PtBrCl (Cm)
functional: r²SCAN+D4
V/N: 25.4 A^3/atom

monoclinic AgF8Sn (P2/c, #13)
functional: r²SCAN
V/N: 13.9 A^3/atom

rhombohedral CsGdI6Li2 (R-3, #148)
functional: GGA-PBE
heat of formation: -1.39 eV atom⁻¹

cubic Al3Fe2Si (Fd-3m, #227)
functional: r²SCAN
heat of formation: -0.26 eV atom⁻¹

orthorhombic As4K7Ta (Pmn21, #31)
functional: HSEsol
net magnetization: 0.00 μ_B/atom

tetragonal O12Sr3V2W2 (P4/mmm, #123)
functional: r²SCAN+U
V/N: 12.3 A^3/atom

tetragonal Cl8CrMoTl4 (P4mm, #99)
functional: r²SCAN+U+rVV10
calculated smallest direct band-gap energy Eg,dir: 2.25 eV

Ba8PdTe5O24 (C2/m)
functional: r²SCAN
remark: the magnetic order is undecided
largest atomic magnetic moment: 1.22 μB
volume magnetization μ0M: 0.02 T
abs((N_↑ − N_↓)/(N_↑ + N_↓)) at EF: 96 %

LiLuIn (P-62m)
functional: r²SCAN
V/N: 22.5 A^3/atom

tetragonal Fe2PdPt (P4/mmm, #123)
functional: r²SCAN
V/N: 13.8 A^3/atom

CuNi3O4 (Pm-3m)
functional: r²SCAN+U
largest atomic magnetic moment: 1.66 μB
volume magnetization μ0M: 0.00 T
abs((N_↑ − N_↓)/(N_↑ + N_↓)) at EF: 0.0 %

CsSmMnSe3 (Cmcm)
functional: r²SCAN linear response
magnon bandwidth from linear-response theory: 24 meV
Curie-Weiss temperature from linear response: -252 K
magnon velocity from linear response: 15.3 km/s

rhombohedral Sb3Sn (R-3m, #166)
functional: r²SCAN
net magnetization: 0.00 μ_B/atom

cubic AgCs2CuF6 (Fm-3m, #225)
functional: r²SCAN
V/N: 16.3 A^3/atom

monoclinic Cl6MnNi2 (C2/m, #12)
functional: r²SCAN+U+rVV10
net magnetization: 0.00 μ_B/atom

monoclinic (C2H3N)2(Br2) (C2/m, #12)
functional: HSE06+D3
calculated energy band gap: 4.09 eV

CsTa(PO4)2 (C2/m)
functional: HSE
calculated smallest direct band-gap energy Eg,dir: 5.20 eV

rhombohedral Mg2MnO6Re (R3, #146)
functional: r²SCAN
V/N: 10.6 A^3/atom

tetragonal BeO4W (I41/amd, #141)
functional: GGA-PBE
calculated smallest direct band-gap energy Eg,dir: 2.38 eV

Fe4CoNi3 (P4/mmm)
functional: r²SCAN
net magnetization: 1.94 μ_B/atom

monoclinic Cr2Se6V3 (C2/m, #12)
functional: r²SCAN
largest atomic magnetic moment: 2.89 μB
volume magnetization μ0M: 0.00 T
FM stabilisation energy against the most favourable competing order: -59 meV per magnetic atom

hexagonal Co3Cu (P63/mmc, #194)
functional: r²SCAN
largest atomic magnetic moment: 1.97 μB
volume magnetization μ0M: 1.50 T
abs((N_↑ − N_↓)/(N_↑ + N_↓)) at EF: 63 %
FM stabilisation energy against the most favourable competing order: 120 meV per magnetic atom

rhombohedral Gd3Ni2 (R-3, #148)
functional: r²SCAN
elastic shear modulus: 15 GPa
elastic modulus: 41 GPa

Hf3Mo2Ir3 (P63/mcm)
functional: GGA-PBE
V/N: 17.7 A^3/atom

Ga2TeS2 (I41md)
functional: HSE
calculated energy band gap: 3.02 eV

trigonal Al4Mo3N6O3 (P321, #150)
functional: r²SCAN
calculated smallest direct band-gap energy Eg,dir: 1.81 eV

rhombohedral CsLaPo2 (R3m, #160)
functional: HSEsol
calculated energy band gap: 1.96 eV

tetragonal BPd6Tl2 (P4/mmm, #123)
functional: r²SCAN
V/N: 15.8 A^3/atom

hexagonal C3CoN3Sr3 (P63/m, #176)
functional: r²SCAN
net magnetization: 0.00 μ_B/atom

rhombohedral F8Pb3Sr (R-3m, #166)
functional: PBE0
V/N: 17.2 A^3/atom

tetragonal FePt2Zn (P4/mmm, #123)
functional: r²SCAN
heat of formation: -0.44 eV atom⁻¹

monoclinic BaO4Pt2 (C2/m, #12)
functional: r²SCAN+rVV10
heat of formation: -1.36 eV atom⁻¹